A neutral magnesium vacancy defect in Ba3 Mg1 O1 (Pm-3m) (pure-element reservoirs, 40-atom supercell) was studied in DFT-PBEsol, where its defect formation enthalpy ΔH<sub>f</sub> equals 0.84 eV.